Calculated properties

| formula | symmetry | system | functional | remark | result |
|---|---|---|---|---|---|
| wurtzite GaN | - | Li dopant on a Ga site | DD-RSH-CAM | - | (-/2-) CTL above the VBM 1.56 eV; (-/2-) CTL below the CBM 2.07 eV |
| BN | F-43m | Cu dopant on a B site | HSE | less sure for a partly filled d or f shell; the host's gap may be too narrow; this method missed its lab check | (+/0) CTL above the VBM 0.76 eV; (+/0) CTL below the CBM 5.03 eV; (0/-) CTL above the VBM 1.87 eV; (0/-) CTL below the CBM 3.92 eV; (-/2-) CTL above the VBM 3.74 eV; (-/2-) CTL below the CBM 2.05 eV |
| 3R-MoS2 | - | P in an interstitial position | HSE | a lower state may be missing; this method missed its lab check | (0/-) CTL above the VBM 0.10 eV; (0/-) CTL below the CBM 1.24 eV |
| substitutional Bi on the Ga site in freestanding GaS monolayer | - | - | dielectric-dependent range-separated hybrid r²SCAN | such values missed their lab check | (2+/+) CTL above the VBM 0.68 eV; (2+/+) CTL below the CBM 3.62 eV; (+2/+1) charge transition level relative to the vacuum level -6.66 eV; (+/0) CTL above the VBM 1.19 eV; (+/0) CTL below the CBM 3.10 eV; (+1/0) charge transition level relative to the vacuum level -6.15 eV |
| zinc-blende CdS | F-43m | As dopant on a Cd site | r²SCAN with HSE06 band edges | a charge may not be stable | (2+/+) CTL above the VBM 0.32 eV; (2+/+) CTL below the CBM 1.78 eV |
| oxygen interstitial defect in amorphous In-Ga-Zn oxide of metal composition In:Ga:Zn = 10:1:1 | - | at a site where it rests at charge 0 as a peroxide ion, with O bonded to In at 2.18 Å, In at 2.26 Å, and O bonded to In at 2.16 Å, In at 2.22 Å | r²SCAN | a learned potential made the glass; not checked against measurements, and a related check on crystals missed; one site in one model | (0/2-) CTL above the VBM 0.60 eV |
| HfO2 | Pca21 | Ru dopant on a Hf site | r²SCAN with HSE06 band edges | less sure for a partly filled d or f shell; the host's gap may be too narrow | (-/2-) CTL above the VBM 3.85 eV; (-/2-) CTL below the CBM 2.24 eV; (2-/4-) CTL above the VBM 4.67 eV; (2-/4-) CTL below the CBM 1.41 eV |
| monolayer 1T-HfS2 (free-standing) containing CH_S | - | - | r²SCAN+rVV10 | one charge is never the lowest in HSE06 (negative U); such values missed their lab check | (+/0) CTL above the VBM 0.56 eV; (+/0) CTL below the CBM 1.06 eV; (+1/0) charge transition level relative to the vacuum level -6.15 eV |
| WO3 | P21/c | Zr dopant on a W site | r²SCAN with HSE06 band edges | less sure for a partly filled d or f shell; the host's gap is unsure | (2+/+) CTL above the VBM 0.76 eV; (2+/+) CTL below the CBM 2.34 eV |
| GaAl7N8 | Cm | interstitial H, an ordered alloy | HSE | a lower state may be missing; the host's gap may be too narrow | (+/-) CTL above the VBM 3.14 eV; (+/-) CTL below the CBM 2.09 eV |
| rhombohedral LaAlO3 | R-3c | interstitial Ti | r²SCAN with HSE06 band edges | a lower state may be missing; less sure for a partly filled d or f shell; r2SCAN misplaces the host's 4f levels; the host's gap may be too narrow | (2+/+) CTL above the VBM 3.64 eV; (2+/+) CTL below the CBM 1.68 eV; (+/0) CTL above the VBM 4.77 eV; (+/0) CTL below the CBM 0.55 eV |
| Si2ON2 | Cmc21 | Bi dopant on a Si site | r²SCAN with HSE06 band edges | spin-orbit coupling matters here, and is left out; an unsure finite-size correction; the host's gap may be too narrow; this method missed its lab check | (-/4-) CTL above the VBM 5.75 eV; (-/4-) CTL below the CBM 0.86 eV |
| single P atom adsorbed on a suspended 2H-WSe2 monolayer | - | - | r²SCAN+rVV10 + SOC | the same atoms are lower as another defect; such values missed their lab check | (+/0) CTL above the VBM -0.18 eV; (+/0) CTL below the CBM 1.59 eV; (+1/0) charge transition level relative to the vacuum level -5.27 eV; (0/-) CTL above the VBM 1.22 eV; (0/-) CTL below the CBM 0.19 eV; (0/-1) charge transition level relative to the vacuum level -3.87 eV |
| 2H-WS2 | P63/mmc | I dopant on a S site | HSE | a charge may not be stable; this method missed its lab check | (0/-) CTL above the VBM 1.56 eV; (0/-) CTL below the CBM 0.03 eV |
| S atom adsorbed on the surface of a freestanding 1T-SnS2 monolayer | - | - | r²SCAN+rVV10 | such values missed their lab check | (2+/0) CTL above the VBM 0.31 eV; (2+/0) CTL below the CBM 1.64 eV; (+2/0) charge transition level relative to the vacuum level -6.80 eV |
| interstitial Al atom in fluorinated silicate glass (SiOF) containing 7% F | - | mean over cells' lowest sites | DD-PBE0 on r²SCAN geometries | not checked against measurements; the glass is a bond-switching model | (3+/+) CTL above the VBM 4.56 eV; (+/0) CTL above the VBM 6.96 eV |